Calculations on cubic Li3NbS4 [No. 215] with HSE06 yield a calculated E_gap of 3.79 eV. Calculations on tetragonal CaMgIn4Sn2 [No. 123] with r2SCAN, for the best-conducting or the mean polarisation yield a lowest plasmon energy ħω_p (highest-conductivity or averaged polarization) of 12.31 eV.